- GaAlSb2 (R3m, rhombohedral), (11-20) slab, 13.0 Å film: rSCAN calculated band gap 0.8 eV
- TaAl, (110)-oriented slab, about 12 Å thick ({100} on the underlying cubic axes), with Si for the outermost Al: DFT (PBEsol) calculated band gap 0.0 eV
- TiWTe3S, 2D sheet: DFT-LDA calculated band gap 0.0 eV
- BePbAsP (R3m, rhombohedral): DFT (PBE) calculated band gap 0.0 eV